PdRe$_2$O$_8$ in C2/c; vdW-DF3-opt2; ρ$_{calc}$: 5.81 g/cm³; E$_{compound}$ − E$_{competing}$ phases: 44 meV atom⁻¹
Sc$_3$P$_2$Te in P6$_3$/mmc; r2SCAN+rVV10; ρ$_{calc}$: 4.37 g/cm³; E$_{compound}$ − E$_{competing}$ phases: -9 meV atom⁻¹; cohesion energy: 5.38 eV atom⁻¹; DOS at E$_F$: 0.27 per eV per atom
RbBa2HfO4F in I4/mcm; r2SCAN meta-GGA; ρ$_{calc}$: 6.02 g/cm³; E$_{compound}$ − E$_{competing}$ phases: 138 meV atom⁻¹; cohesion energy: 5.77 eV atom⁻¹
Ra$_2$BiO$_4$ in I4/mmm; r2SCAN meta-GGA; ρ$_{calc}$: 8.90 g/cm³; E$_{compound}$ − E$_{competing}$ phases: -12 meV atom⁻¹; cohesion energy: 4.48 eV atom⁻¹; DOS at E$_F$: 0.11 per eV per atom
Pb4Sb3 in R-3m; rev-vdW-DF2; ρ$_{calc}$: 8.58 g/cm³; E$_{compound}$ − E$_{competing}$ phases: 31 meV atom⁻¹; DOS at E$_F$: 0.40 per eV per atom
CdGaAsS in Pmn2$_1$; r2SCAN+rVV10; ρ$_{calc}$: 5.08 g/cm³; E$_{compound}$ − E$_{competing}$ phases: 11 meV atom⁻¹; cohesion energy: 3.23 eV atom⁻¹
GeTe$_2$ in Fdd2; r2SCAN meta-GGA; ρ$_{calc}$: 4.75 g/cm³; E$_{compound}$ − E$_{competing}$ phases: 12 meV atom⁻¹; cohesion energy: 2.84 eV atom⁻¹
Cu$_6$MnTaS$_8$ in P$\bar{4}$m2; r2SCAN meta-GGA; ρ$_{calc}$: 4.49 g/cm³; E$_{compound}$ − E$_{competing}$ phases: 20 meV atom⁻¹; cohesion energy: 4.22 eV atom⁻¹
AgAsS in Pnma; r2SCAN meta-GGA; ρ$_{calc}$: 5.08 g/cm³; E$_{compound}$ − E$_{competing}$ phases: 17 meV atom⁻¹; cohesion energy: 3.02 eV atom⁻¹
Ag$_2$Hg$_2$GaAsSe$_6$ in Cm; BEEF-vdW; ρ$_{calc}$: 6.00 g/cm³; E$_{compound}$ − E$_{competing}$ phases: 29 meV atom⁻¹
KTlS in Pnma; DFT (PBEsol); ρ$_{calc}$: 5.08 g/cm³; E$_{compound}$ − E$_{competing}$ phases: -8 meV atom⁻¹
Hf3S4 in Cmmm; r2SCAN meta-GGA; ρ$_{calc}$: 8.33 g/cm³; E$_{compound}$ − E$_{competing}$ phases: 98 meV atom⁻¹; cohesion energy: 6.09 eV atom⁻¹; DOS at E$_F$: 0.40 per eV per atom
Pb$_4$Sn$_2$Ta$_2$O$_{13}$ in Imm2; r2SCAN meta-GGA; ρ$_{calc}$: 9.05 g/cm³; E$_{compound}$ − E$_{competing}$ phases: -15 meV atom⁻¹; cohesion energy: 5.48 eV atom⁻¹
K$_8$NbMo$_7$O$_{24}$ in Pm$\bar{3}$m; r2SCAN meta-GGA; ρ$_{calc}$: 5.01 g/cm³; E$_{compound}$ − E$_{competing}$ phases: 5 meV atom⁻¹; cohesion energy: 5.32 eV atom⁻¹; DOS at E$_F$: 0.22 per eV per atom
InTa$_6$S$_8$ in P$\bar{3}$; r2SCAN meta-GGA; ρ$_{calc}$: 8.94 g/cm³; E$_{compound}$ − E$_{competing}$ phases: 36 meV atom⁻¹; cohesion energy: 5.94 eV atom⁻¹; DOS at E$_F$: 0.22 per eV per atom
Mn3Ni2Zn in P-3m1; r2SCAN meta-GGA; ρ$_{calc}$: 7.46 g/cm³; E$_{compound}$ − E$_{competing}$ phases: 0 meV atom⁻¹; cohesion energy: 3.64 eV atom⁻¹; DOS at E$_F$: 0.20 per eV per atom
perovskite CaSnO$_3$; r2SCAN meta-GGA; ρ$_{calc}$: 5.55 g/cm³; E$_{compound}$ − E$_{competing}$ phases: -24 meV atom⁻¹; cohesion energy: 5.27 eV atom⁻¹ [experiment: density 5.572 g/cm³ (perovskite type, X-ray cell volume)]
WMo2O6 in P-31m; r2SCAN+U; ρ$_{calc}$: 7.72 g/cm³; E$_{compound}$ − E$_{competing}$ phases: 28 meV atom⁻¹
CuBe$_3$AlO$_5$ in P3m1; r2SCAN meta-GGA; ρ$_{calc}$: 4.10 g/cm³; E$_{compound}$ − E$_{competing}$ phases: 5 meV atom⁻¹; cohesion energy: 6.01 eV atom⁻¹
Cd$_2$Sn$_3$O$_8$ in C2/m; r2SCAN meta-GGA; ρ$_{calc}$: 6.67 g/cm³; E$_{compound}$ − E$_{competing}$ phases: 41 meV atom⁻¹; cohesion energy: 4.32 eV atom⁻¹
Mn3VS4 in Pm-3m; r2SCAN+rVV10; ρ$_{calc}$: 4.27 g/cm³; E$_{compound}$ − E$_{competing}$ phases: 40 meV atom⁻¹; cohesion energy: 4.57 eV atom⁻¹
Cd$_2$ZnGa$_3$As$_3$S$_3$ in Pmm2; r2SCAN meta-GGA; ρ$_{calc}$: 4.94 g/cm³; E$_{compound}$ − E$_{competing}$ phases: 30 meV atom⁻¹; cohesion energy: 3.10 eV atom⁻¹
AgGaSi$_2$As$_4$ in I$\bar{4}$2m; r2SCAN meta-GGA; ρ$_{calc}$: 4.95 g/cm³; cohesion energy: 3.40 eV atom⁻¹; DOS at E$_F$: 0.009 per eV per atom
Ga$_2$SiAs in P$\bar{4}$m2; r2SCAN meta-GGA; ρ$_{calc}$: 4.51 g/cm³; E$_{compound}$ − E$_{competing}$ phases: 164 meV atom⁻¹; cohesion energy: 3.37 eV atom⁻¹; DOS at E$_F$: 0.30 per eV per atom
Tl$_2$PdAs$_4$Se$_8$ in Cm; r2SCAN+rVV10; ρ$_{calc}$: 5.90 g/cm³; E$_{compound}$ − E$_{competing}$ phases: 32 meV atom⁻¹; cohesion energy: 3.09 eV atom⁻¹
MnAu in P4/mmm; r2SCAN meta-GGA; ρ$_{calc}$: 12.69 g/cm³; E$_{compound}$ − E$_{competing}$ phases: -12 meV atom⁻¹; cohesion energy: 3.66 eV atom⁻¹; DOS at E$_F$: 0.34 per eV per atom
Sr$_2$AgInP$_2$H$_2$ in P$\bar{4}$m2; r2SCAN meta-GGA; ρ$_{calc}$: 4.92 g/cm³; E$_{compound}$ − E$_{competing}$ phases: 55 meV atom⁻¹; cohesion energy: 3.19 eV atom⁻¹
PrSiS$_3$ in P2$_1$/c; r2SCAN+rVV10; ρ$_{calc}$: 3.90 g/cm³; E$_{compound}$ − E$_{competing}$ phases: 1 meV atom⁻¹
Ni3Sc12N12H2 in Immm; r2SCAN meta-GGA; ρ$_{calc}$: 4.72 g/cm³; E$_{compound}$ − E$_{competing}$ phases: 38 meV atom⁻¹; cohesion energy: 6.06 eV atom⁻¹; DOS at E$_F$: 0.09 per eV per atom
KCoAs in P4/nmm; r2SCAN meta-GGA; ρ$_{calc}$: 3.55 g/cm³; E$_{compound}$ − E$_{competing}$ phases: 67 meV atom⁻¹; cohesion energy: 3.14 eV atom⁻¹; DOS at E$_F$: 0.58 per eV per atom
Ba2ZnP2 in Ibam; r2SCAN meta-GGA; ρ$_{calc}$: 4.65 g/cm³; E$_{compound}$ − E$_{competing}$ phases: -53 meV atom⁻¹; cohesion energy: 3.57 eV atom⁻¹
Ba$_{12}$CoHf$_{10}$NbO$_{36}$ in R3m, spin-unpolarized; r2SCAN+rVV10; ρ$_{calc}$: 7.99 g/cm³; cohesion energy: 7.02 eV atom⁻¹